amorphous InGaZnO4 (cooled at 270 K/ps), In atom (bonded to 5 O; 3.91 Å from the defect) at an O vacancy holding one H (charge -1; as H on metal; the missing O was bonded to 1 In, 1 Ga and 1 Zn; nearest metals Zn at 1.5 Å, Ga at 2.0 Å, In at 2.8 Å, In at 3.2 Å and Ga at 3.3 Å) by LAK on r2SCAN geometries (remark: such values missed their lab check, which had only other elements; a learned potential made the glass; it may ionize in a larger cell; metals trap two of the electrons, and in HSE06 such forms are almost never as stable as charge +1) => indium-115 quadrupolar coupling C_Q -248 MHz